DFT results

A neutral O vacancy defect in C2H5KN3O4PS (P-1, #2) (Wyckoff position 2i (0.39, 0.79, 0.92), O-rich limit) was studied in r2SCAN+rVV10, where its E_form equals 3.60 eV.

Within DFT (r2SCAN), a neutral Co vacancy in LaCo3Ga2 (P6/mmm) (site 6l at 0.18 0.36 0, Co-rich) is found to have an E_form of 0.22 eV.

Within DFT (r2SCAN), a neutral Zr vacancy defect in Zr3Te (P4_2/n, #86) (8g position, fractional coordinates 0.1, 0.23, 0.04, Zr-rich chemical potential) is found to have an E_form of 1.06 eV.

A neutral C vacancy defect in B4C (Cm, #8) (2a site (0.57, 0, 0.92), C-rich conditions) was studied in DFT (r2SCAN), where its E_form equals 2.90 eV.

Within r2SCAN+rVV10, a neutral S vacancy defect in ordered MoSe1.5S0.5 (P-6m2, #187) (in the sulfur-rich limit) is found to have an E_form of 3.46 eV.

Within DFT (r2SCAN), a neutral Te vacancy defect in Ba2Cu2P2Te2O13 (C2/c, #15) (in the tellurium-rich limit) is found to have an E_form of 5.04 eV.

A neutral Pt vacancy defect in mitrofanovite Pt3Te4 (6c position, (x, y, z) = (0, 0, 0.15), platinum-rich environment) was studied in r2SCAN+rVV10, where its E_form equals 2.17 eV.

A neutral Mn vacancy defect in MnFe6Ge6 (P6/mmm, #191) (in the manganese-rich limit) was studied in DFT (r2SCAN), where its E_form equals 0.61 eV.

Within DFT (r2SCAN), a neutral S vacancy in CaHfS3 (Pnma) (site 8d at 0.19 0.56 0.68, S-rich) is found to have an E_form of 4.44 eV.

A neutral Si vacancy in InSiTe3 (P-31m) (Si-rich) was studied in r2SCAN+rVV10, where its E_form equals 1.93 eV.

Within DFT (r2SCAN), a neutral C vacancy defect in Ti3GeC2 (P6_3/mmc, #194) (in the carbon-rich limit) is found to have an E_form of 2.77 eV.

A neutral N vacancy defect in Sr3MgGeN4 (Pnna, #52) (lattice site 8e, (x, y, z) = (0.02, 0.08, 0.66), at the N-rich chemical potential) was studied in DFT (r2SCAN), where its E_form equals 2.56 eV.